According to r²SCAN+rVV10, Sr₃Ir in #63 has a G of 13 GPa and an elastic modulus of 34 GPa.
According to r²SCAN+rVV10, Bi₃InSn₂Se₈ in #12 has a G of 20 GPa and an elastic modulus of 51 GPa.
At the r2SCAN level, ZrGa in #141 shows a G of 83 GPa and an elastic modulus of 203 GPa.
According to r2SCAN, LuIr7 in Fm-3m has a G of 191 GPa and an elastic modulus of 475 GPa.